First-principles data

Compound & Case & Theory & Remark & Result \\
\hline
hexagonal La$_{2}$O$_{3}$ & Y incorporated on the La sublattice next to Al incorporated on the La sublattice, in the q = 0 charge state & r²SCAN & - & Bader charge on a single O atom at 1.3 Å from the defect centre -1.50 e; Bader charge on a single O atom at 1.5 Å from the defect centre -1.53 e; average partial charge from Bader analysis of 2 oxygen atoms 2.8 Å away from the defect center -1.39 e; average partial charge from Bader analysis of 2 oxygen atoms 2.9 Å away from the defect center -1.53 e; Bader charge on a single O atom at 3.2 Å from the defect centre -1.45 e; Bader charge on a single La atom at 3.2 Å from the defect centre 2.09 e \\
alpha-quartz GeO$_{2}$ & P incorporated on the Ge sublattice next to N incorporated on the O sublattice, in the q = 0 charge state & r²SCAN & - & average partial charge from Bader analysis of 2 oxygen atoms 2.0 Å away from the defect center -1.44 e; Bader charge on a single O atom at 2.1 Å from the defect centre -1.43 e; Bader charge on a single Ge atom at 2.3 Å from the defect centre 2.44 e; Bader charge on a single Ge atom at 3.0 Å from the defect centre 2.53 e; Bader charge on a single O atom at 3.0 Å from the defect centre -1.26 e; average partial charge from Bader analysis of 2 oxygen atoms 3.3 Å away from the defect center -1.25 e \\
clean (110) surface of molybdenum & O atom (bonded to C and Ru, and to Mo of the surface; one of 3 alike) of intact adsorbed Ru(acac)3, adsorbate coverage of 0.65 per nm² & r2SCAN on r2SCAN+rVV10 geometries & partly dissociated, with a bond stretched by over 18%; at best metastable, as a reacted form is lower & O Bader charge (ground state) -1.09 e; atoms-in-molecules (AIM) charge on O with the core vacancy present and its charge counted -0.71 e; screening electrons gained by the adsorbate with the core hole (Bader count, which overstates charge transfer) 0.76; highest minus lowest initial-state O 1s core-level shift (CLS) among like atoms 0.13 eV \\
(101)-oriented α-cristobalite SiO$_{2}$ with a single-silanol surface concentration of 4.9 × 10¹⁴ cm⁻² & O atom (in C7H9O3Ru; bonded to 2 O) of the adsorbed product of the step O-Ru(EtCp)* + O3 → O-Ru(EtCpO3)* (earlier: Ru(EtCp)(dmpd) binds at O-H and loses dmpd as Hdmpd; dmpd = 2,4-dimethylpentadienyl), adsorbate coverage of 0.61 per nm² & r2SCAN on r2SCAN+rVV10 geometries & the product may have lower forms; less sure, as electrons probably drifted into a level that the hole pulls down & atoms-in-molecules (AIM) charge on O with the core vacancy present and its charge counted 0.03 e; screening electrons gained by the adsorbate with the core hole (Bader count, which overstates charge transfer) 0.14 \\